DFT results

According to DFT (r2SCAN), (111) cleavage with In replacing Cu atoms at the fracture plane in cubic copper (space group Fm-3m) (18.09 In atoms/nm² (1 per primitive in-plane cell), charge-neutral supercell, cleaved between atomic layers 2.06 Å apart) (remark: not checked against measurements) has a relaxed cleavage energy (sum over both faces) of 1.167 J m-2.
At the r2SCAN+rVV10 on r2SCAN geometries level, (111) cleavage with Bi replacing Ir atoms at the fracture plane in cubic iridium (space group Fm-3m) (3.91 Bi atoms/nm² (1 per 4 primitive surface cells), charge-neutral supercell, cleaved between atomic layers 2.22 Å apart) (remark: not checked against measurements) shows a relaxed cleavage energy (sum over both faces) of 3.63 J m-2.